Within r2SCAN on HSE06 geometries, a gallium–arsenic divacancy in cubic GaAs (charge -1, spin 1/2, about Cs symmetry, nucleus: As with 4 Ga at 2.45 to 2.46 Å, 6.21 Å from the atom with the most spin, mean of 2 alike) (remark: this charge is never the stable one) is found to have a quadrupole coupling eQVzz/h of ⁷⁵As of 6.80 MHz and a net spin on the atom (in its Voronoi cell) of 0.014 electrons.